Calculations on Bi2Cu5B4O14 (space group P-1) with r2SCAN yield a modulus of elasticity in shear of 33 GPa and a Young's modulus of 84 GPa. With PBEsol, we obtain for the (001) surface plane of ε-Cu3Sb an E_surf of 0.48 J/m^2. Calculations on orthorhombic BiSbTe (space group Pnma) with r²SCAN+rVV10 yield a Wulff shape elongation of 1.21, a flatness of the equilibrium crystal shape of 1.3, a percentage of total facet area from the dominant form in the equilibrium morphology of 39 %, a mean specific surface energy of the Wulff polyhedron of 0.437 J/m^2, a 5 nm particle formation energy of 0.028 eV atom⁻¹ and a degree of sphericity of the equilibrium crystal habit of 0.92. With PET-MAD, on structures that it relaxed and DFT didn't, we obtain for the (10-1) surface plane of monoclinic Ni5O6 (space group C2/m) (remark: on (10−1), with the saddle 0.43 eV below the gas) a H2O dissociation barrier starting from the gas-phase molecule, with energies and relaxed structures from a machine-learned interatomic potential of 0.00 eV. With the study of doping limits (r²SCAN, against HSE06's band edges), we obtain for orthorhombic S3TaTl (space group Pnma) an n-type doping limit below the conduction band minimum of -0.17 eV and a Fermi-level limit for hole doping, measured upward from the top of the valence band of 0.25 eV. With r2SCAN, we obtain for titanite-type AlCaFO4Si a calculated min. direct gap of 6.18 eV. Calculations on La(HCO2)3 (space group R3m) with r²SCAN+rVV10 yield a density of 3.33 g/cm³, an energy above the convex hull of competing phases of 112 meV per atom and an E_coh of 5.55 eV atom⁻¹. Calculations on the (110) surface plane of orthorhombic Al2SiTe (space group Pna21) with r2SCAN yield an E_surf of 0.63 J/m^2.